Ca2TiSnO6 (Pmm2) by HSE -> calculated minimum vertical band gap 4.854 eV
CdI2-type NiO2, ε_biax = -0.75% in the (0001) plane by r2SCAN+rVV10 -> calculated minimum vertical band gap 1.539 eV